DFT results

H₈Li₂TiZn (P1̄, #2), uniaxial [001] strain of +3%, laterally clamped by PBEsol -> average distance from each atom to its closest neighbor 1.751 Å, distance from hydrogen to the closest atom in its first coordination shell 1.571 Å, maximum distance from H to its first-shell neighbors 2.291 Å
Co₃MoPd₂Si₃ (Amm2, #38) by MACE-MPA-0 (machine-learned potential) -> formation energy -0.45 eV per atom
Ta2AsP (P-6m2), +3% uniaxial strain along [11-20] by PBE -> computed energy gap 0.00 eV
AgLaO₂ (P6̄m2, #187), biaxial ε∥ = -1.5%, (0001) plane by PBE -> mean atomic volume 18.0 Å³ per atom